Simulation summary

Task: estimate the LAK result for silver indium diselenide (P42/m).
Answer: mh* (harmonic average over directions) 1.080 m_e

Task: estimate the r2SCAN result for Ca2O6WZn (I4/m).
Answer: median optical excitation energy 7.726 eV